Computed values

| compound | space group | case | method | remark | ionization potential [eV] |
|---|---|---|---|---|---|
| SrCa3Ge2 | Pmc21 | (010) surface, 9.0 Å film | r²SCAN | - | 2.41 |
| Cd₂OSe | #36 | (100) surface, 5.6-Å-thick slab | r2SCAN+D3(BJ)-ATM | - | 5.51 |
| LiRbTeCl₆ | #149 | (112̄0) surface, 9.9-Å-thick slab | HSE12s | - | 7.45 |
| Li₂O | #225 | (311) surface, 18.0-Å-thick slab | LDA | - | 4.56 |
| CuNiF₆ | #148 | (112̄0) surface, 9.7-Å-thick slab | r2SCAN+rVV10 | doubtful: the run may have ended in a false, metastable or unconverged electronic or spin state | 9.08 |
| AuRbCsCl | #160 | (112̄0) surface, 14.4-Å-thick slab | vdW-DF-cx | - | 4.12 |
| TiSn3S3Se5 | Pm | sheet, 1 layer | rVV10 | doubtful | 6.20 |
| Sn₂Pb₃SeTe₄ | #44 | (100) surface, 4.5-Å-thick slab | HSE06 | - | 4.80 |
| FeSnMgF₆ | #5 | (100) surface, 7.9-Å-thick slab | HSE12s | - | 6.43 |
| Sr5N2S2 | C2/m | (100) surface, 11.3 Å film | PBEsol | - | 3.14 |
| InSb₂Se | #2 | (010) surface, 14.0-Å-thick slab | TASK | - | 4.82 |
| La5PAs4 | Immm | (010) surface, 9.1 Å film | r2SCAN+D3(BJ)-ATM | - | 3.77 |
| ZnHg₂Cd₂S₅ | #119 | (100) surface, 8.1-Å-thick slab | r²SCAN | - | 5.95 |
| SrBa₂SeO₆ | #225 | (110) surface, 5.9-Å-thick slab | PBEsol | - | 4.31 |
| ordered Sn₀.₅Ge₀.₅ | #4 | (100) surface, film thickness: 12.6 Å, termination: H | HISS | - | 5.21 |
| InSbSeTe₂ | #166 | ultrathin sheet, 1 layer thick | PBEsol+D3 | doubtful | 5.31 |